Calculated properties

| formula | space group | case | functional | volume [Å³ per atom] |
|---|---|---|---|---|
| YCuSnS3 | P21/m | -1.5% biaxial strain in the (001) plane | HSE | 21.7 |
| CoPdNi4 | C2/m, #12 | ε_[100] = -1.5%, uniaxial | r²SCAN | 11.4 |